DFT (r2SCAN) gives La₂Pd₅Au₁₂ in R3̄m a twice the first moment of the Eliashberg function α²F(ω) in r2SCAN of 27 meV² and a logarithmic average phonon frequency ω_log in r2SCAN of 7.2 meV.
DFT (r2SCAN) predicts that rock-salt TiC in Fm-3m has a twice the first moment of the Eliashberg function α²F(ω) in r2SCAN of 688 meV² and a logarithmic average phonon frequency ω_log in r2SCAN of 49.7 meV.
DFT (r2SCAN) predicts that Sc2Pt3Si2 in Pbam has a twice the first moment of the Eliashberg function α²F(ω) in r2SCAN of 104 meV² and a logarithmic average phonon frequency ω_log in r2SCAN of 20.0 meV.
DFT (r2SCAN) predicts that Ti8C3N4 in C2/m has a twice the first moment of the Eliashberg function α²F(ω) in r2SCAN of 722 meV² and a logarithmic average phonon frequency ω_log in r2SCAN of 40.9 meV.
DFT (r2SCAN) gives Ti4GaN2 in Cmcm a twice the first moment of the Eliashberg function α²F(ω) in r2SCAN of 447 meV² and a logarithmic average phonon frequency ω_log in r2SCAN of 29.6 meV.
DFT (r2SCAN) predicts that ScTc₂ in I4/mmm has a twice the first moment of the Eliashberg function α²F(ω) in r2SCAN of 131 meV² and a logarithmic average phonon frequency ω_log in r2SCAN of 22.4 meV.
DFT (r2SCAN) gives Zr₆TiN₆H₂ in R3m a twice the first moment of the Eliashberg function α²F(ω) in r2SCAN of 574 meV² and a logarithmic average phonon frequency ω_log in r2SCAN of 30.8 meV.
DFT (r2SCAN) predicts that Zr₅Ge₃ in P6₃/mcm has a twice the first moment of the Eliashberg function α²F(ω) in r2SCAN of 107 meV² and a logarithmic average phonon frequency ω_log in r2SCAN of 18.0 meV.